formula	theory	electron barrier from the first layer into the second [eV]	hole barrier from the first layer into the second [eV]	calculated first layer's gap [eV]	calculated second layer's gap [eV]
In0.6875Ga0.3125As0.8125P0.1875–Al0.4375In0.5625P heterointerface on a (001) InP substrate	HSE06 + spin-orbit coupling	0.712	0.467	0.660	1.84